First-principles data

Q: What does optB88-vdW//rev-vdW-DF2 give for the reaction NiI* → Ni* + I* on the Ni/Si-terminated NiSi(111) surface (remark: this method puts whole depositions too far uphill)?
A: The reaction energy (each species adsorbed separately) is 0.08 eV.